Calculated properties

Calculations on gaseous GeMe2F2 (name: difluorodimethylgermane) with G0W0@ωB97X-D3(BJ)//ωB97X-D3(BJ) (remark: not checked against measurements) yield a binding energy of the occupied level numbered 12 from the HOMO, degenerate sets counted once of 23.2 eV, a binding energy of the occupied level numbered 13 from the HOMO, degenerate sets counted once of 23.8 eV and a binding energy of the occupied level numbered 14 from the HOMO, degenerate sets counted once of 35.9 eV.